First-principles data

(Zn, Sn)-codoped w-AlN with Zn on 4.17% and Sn on 4.17% of cation sites, zero stress, single Al44Zn2Sn2N48 SQS, lowest-energy unconstrained switching path found, 48 f.u. reversed
functional: r²SCAN+rVV10
transition-state volume per cation: 21.62 Å^3
c/a ratio at the transition state: 1.620
calculated energy band gap (at the transition state): 3.54 eV

B1-phase AlN with Be occupying 25% and Si occupying 25% of cation sites, cell and ions relaxed to zero stress, single Al24Be12Si12N48 SQS cell
functional: r²SCAN+rVV10
volume/cation: 15.54 Å^3

HfO2:Sc (Pca2₁, 6.25% cation-site substitution, 1.56% of O sites vacant for charge balance), (001) film, -2% biaxial strain, one Hf30Sc2O63 SQS, lowest-barrier unconstrained switching path found, 32 f.u.
functional: r²SCAN+rVV10
transition-state volume per cation: 32.37 Å^3
calculated energy band gap (at the transition state): 4.02 eV

polar orthorhombic (Pca21) HfO2 with Al on 6.25% of the cation sites and Nb on 6.25% of the cation sites, (001) film at -2% biaxial strain, one quasi-random Hf28Al2Nb2O64 cell, uniform polarization reversal through the tetragonal structure
functional: r²SCAN+rVV10
remark: the tetragonal structure is distorted
transition-state volume per cation: 31.92 Å^3
calculated energy band gap (at the transition state): 3.60 eV

polar o-HfO2 with 6.25% of the cations replaced by Sn, biaxially strained (-2%) (001) film, single Hf30Sn2O64 SQS, coherent polarization reversal by exchange of the polar and nonpolar spacer layers
functional: r²SCAN+rVV10
transition-state volume per cation: 32.22 Å^3
calculated energy band gap (at the transition state): 4.61 eV

layered hexagonal phase of GaN containing strontium at 4.17% and hafnium at 4.17% of the cation sites, constrained to stay flat, cell and ions relaxed to zero stress, single Ga44Sr2Hf2N48 SQS cell
functional: r²SCAN+rVV10
volume/cation: 23.06 Å^3
c/a axial ratio: 1.405

wurtzite AlN with Mg on 16.7% of the cation sites and Ti on 16.7% of the cation sites, (0001) film at -1% biaxial strain, one quasi-random Al32Mg8Ti8N48 cell, uniform polarization reversal through the layered hexagonal structure
functional: r²SCAN+rVV10
transition-state volume per cation: 19.18 Å^3
c/a ratio at the transition state: 1.412
calculated energy band gap (at the transition state): 0.66 eV

polar orthorhombic (Pca21) ZrO2 with Sr on 6.25% of the cation sites and W on 6.25% of the cation sites, stress-free, one quasi-random Zr28Sr2W2O64 cell, uniform polarization reversal with oxygen crossing the cation planes, through Pbcm
functional: r²SCAN+rVV10
transition-state volume per cation: 33.64 Å^3
calculated energy band gap (at the transition state): 2.91 eV

ZrO2:In (Pca2₁, 6.25% cation-site substitution, 1.56% of O sites vacant for charge balance), -2% biaxially strained (111) film, disorder represented by a single Zr30In2O63 SQS, concerted polarization flip along the tetragonal pathway
functional: r²SCAN+rVV10
transition-state volume per cation: 33.63 Å^3
calculated energy band gap (at the transition state): 3.74 eV

(Sr, Sn)-codoped w-AlN with Sr on 25% and Sn on 25% of cation sites, zero stress, single Al24Sr12Sn12N48 SQS, lowest-energy unconstrained switching path found, 48 f.u. reversed
functional: r²SCAN+rVV10
transition-state volume per cation: 27.74 Å^3
c/a ratio at the transition state: 1.603
calculated energy band gap (at the transition state): 0.67 eV

(Sc, W):ZrO2, antipolar orthorhombic Pbca, Sc/(all cations) = 12.5%, W/(all cations) = 6.25%, cell and ions relaxed to zero stress, single Zr26Sc4W2O64 SQS cell
functional: r²SCAN+rVV10
volume/cation: 33.26 Å^3

(Na, Ga)-codoped w-ZnO with Na on 8.33% and Ga on 8.33% of cation sites, zero stress, single Zn40Na4Ga4O48 SQS, lowest-energy unconstrained switching path found, 48 f.u. reversed
functional: r²SCAN+rVV10
transition-state volume per cation: 24.18 Å^3
c/a ratio at the transition state: 1.583
calculated energy band gap (at the transition state): 1.05 eV

Hf0.75Zr0.25O2:La (Pca2₁, 12.5% cation-site substitution, 3.12% of O sites vacant for charge balance), 0 GPa, one Hf21Zr7La4O62 quasirandom supercell, spatially uniform +P to −P switching, cross-plane oxygen motion through Pbcm
functional: r²SCAN+rVV10
remark: includes an atom's hop to another site
transition-state volume per cation: 34.46 Å^3
calculated energy band gap (at the transition state): 4.01 eV

Mg+W co-substituted HfO2 with the tetragonal P42/nmc structure (cation-site fractions: 6.25% Mg, 6.25% W), cell and ions relaxed to zero stress, single Hf28Mg2W2O64 SQS cell
functional: r²SCAN+rVV10
remark: the tetragonal cell is distorted, and is tetragonal only on average
volume/cation: 33.23 Å^3

wurtzite Al0.67Sc0.33N with Zn on 4.17% of the cation sites and O on 4.17% of the anion sites, zero stress, single Al30Sc16Zn2N46O2 SQS, lowest-energy unconstrained switching path found, 48 f.u. reversed
functional: r²SCAN+rVV10
transition-state volume per cation: 23.32 Å^3
c/a ratio at the transition state: 1.516
calculated energy band gap (at the transition state): 3.21 eV

Hf0.5Zr0.5O2:Sc (Pca2₁, 12.5% cation-site substitution, 3.12% of O sites vacant for charge balance), 0% biaxially strained (001) film, disorder represented by a single Hf14Zr14Sc4O62 SQS, concerted polarization flip via Pbcm as the oxygens pass between cations from one side of their plane to the other
functional: r²SCAN+rVV10
transition-state volume per cation: 32.97 Å^3
calculated energy band gap (at the transition state): 3.61 eV

AlN in the zinc blende structure with silicon occupying 2.08% of the cation sites and carbon 2.08% of the anion sites, cell and ions relaxed to zero stress, single Al47SiCN47 SQS cell
functional: r²SCAN+rVV10
volume/cation: 20.80 Å^3

polar o-Hf0.5Zr0.5O2 with 12.5% of the cations replaced by Ti, -2% biaxially strained (001) film, disorder represented by a single Hf14Zr14Ti4O64 SQS, concerted polarization flip along the tetragonal pathway
functional: r²SCAN+rVV10
transition-state volume per cation: 32.03 Å^3
calculated energy band gap (at the transition state): 3.41 eV

HfO2 + 6.25 at.% Pr (cation basis), orthorhombic Pbca, antipolar, with 1.56% of O sites empty to balance the dopant charge, cell and ions relaxed to zero stress, single Hf30Pr2O63 SQS cell
functional: r²SCAN+rVV10
volume/cation: 33.59 Å^3

Sc-doped rocksalt ZnO with Sc on 8.33% of cation sites and charge-compensating cation vacancies on 4.17%, cell and ions relaxed to zero stress, single Zn42Sc4O48 SQS cell
functional: r²SCAN+rVV10
volume/cation: 19.43 Å^3

(Li, B)-codoped w-ZnO with Li on 8.33% and B on 8.33% of cation sites, cell relaxed to zero stress, single Zn40Li4B4O48 SQS, all units switched together via the layered hexagonal phase
functional: r²SCAN+rVV10
transition-state volume per cation: 21.75 Å^3
c/a ratio at the transition state: 1.340
calculated energy band gap (at the transition state): 1.31 eV

polar o-Hf0.5Zr0.5O2 co-doped on the cation sublattice with Ba (6.25%) and Nb (12.5%), fully relaxed at zero stress, one Hf13Zr13Nb4Ba2O64 special quasirandom structure, uniform switching path that exchanges the polar and spacer layers
functional: r²SCAN+rVV10
remark: another path to the same state is lower
transition-state volume per cation: 36.65 Å^3
calculated energy band gap (at the transition state): 3.15 eV

ZrO2:Ca (Pca2₁, 6.25% cation-site substitution, 3.12% of O sites vacant for charge balance), lattice-matched to the polar phase's (001) plane under 0% biaxial strain, own minimum-energy orientation, cation disorder from a single Zr30Ca2O62 SQS
functional: r²SCAN+rVV10
remark: the best-oriented polar phase is strongly distorted
volume/cation: 34.12 Å^3
mean biaxial stress (tension positive): 0.0 GPa

wurtzite GaN with Li on 8.33% of the cation sites and Ti on 16.7% of the cation sites, stress-free, one quasi-random Ga36Ti8Li4N48 cell, lowest unconstrained path found for polarization reversal in 48 formula units
functional: r²SCAN+rVV10
transition-state volume per cation: 23.36 Å^3
c/a ratio at the transition state: 1.616
calculated energy band gap (at the transition state): 1.41 eV